First-principles data

According to mBJ, Ta2O5 (Pbam, no. 55) has a computed E_gap of 4.26 eV. Experiment gives Ta2O5 (orthorhombic) a band gap of 4.1 eV.